1. beta-Si3N4 in P63/m, vacancy of Si, net spin 0 μB at charge -2 and 1 μB at charge -3: HSE06 + one-dimensional multiphonon theory (remark: a lower electronic state was found; one vibration describes it poorly; the repulsion is overstated; such values missed their lab check badly, and real capture can be far faster) direct multiphonon electron capture cross-section at 300 K, charge state -2 1.7e-20 cm², direct multiphonon electron capture cross-section at 150 K, charge state -2 5.2e-22 cm², direct multiphonon electron capture cross-section at 450 K, charge state -2 9e-20 cm², electron capture coefficient C_n at 300 K by direct multiphonon capture, initial charge state -2 2.4e-13 cm³/s, activation energy of the electron capture cross-section near 300 K, charge state -2 0.11 eV
2. Si(100) slab with HF uptake of 1.7 molecules per square nanometre, built from the bare p(2×2) surface with buckled dimers, reaction HF(g) → HF(surface, split or whole), lateral cell area of 1.18 nm²: RPBE//r²SCAN+rVV10 (remark: r2SCAN+rVV10 missed its lab check on metals) mean ΔE_rxn from zero up to this coverage -2.56 eV, average ΔE of reaction over the coverage range from 0.8 per nm² to the present coverage -2.60 eV
3. thermal ALD of RhAl on Al/Rh-terminated RhAl(110) from RhCp(CO)2, then Al(CH3)3, doses: 10 Pa for 2 s then 100 Pa for 10 s, with 5 s purges: a mean-field microkinetic model on r²SCAN+rVV10//rev-vdW-DF2 (worse than guessing on published processes) (remark: this model missed its lab check; the model has no sink for the precursor's carbon, so any that stays limits growth; no growth of RhAl, with solid C favoured; that may be false, as this functional puts deposition too far uphill) net growth per cycle of aluminum at a deposition temperature of 100 °C 0.00 atoms/nm², net growth per cycle of rhodium at a deposition temperature of 100 °C 0.00 atoms/nm², net growth per cycle of aluminum at a deposition temperature of 300 °C 0.00 atoms/nm², net growth per cycle of rhodium at a deposition temperature of 300 °C 0.00 atoms/nm²
4. cubic SrTiO3, hafnium on the strontium site: r²SCAN with HSE06 band edges + a hydrogenic model with r²SCAN's band mass (remark: spin-orbit coupling matters here, and is left out; less sure for a partly filled d or f shell; the host's gap is unsure) (+2/+1) double donor level above the valence band 3.33 eV, (+2/+1) double donor level below the conduction band 0.00 eV, (+1/0) donor level above the valence band 3.33 eV, (+1/0) donor level below the conduction band 0.00 eV